Simulation summary

## low-density amorphous InGaZnO4 (4.75 g/cm³), O atom (bonded to 2 Ga and 1 Zn; 3.44 Å from the defect) at interstitial H (charge +1; as a hydroxyl; nearest metals Ga at 2.3 Å, Ga at 2.6 Å, In at 2.7 Å, Ga at 2.9 Å and Ga at 3.1 Å)
HSE06 on r²SCAN geometries results
remark: such values missed their lab check; a learned potential made the glass; includes a lasting rearrangement of the glass
quadrupole coupling C_Q of ¹⁷O: 4.95 MHz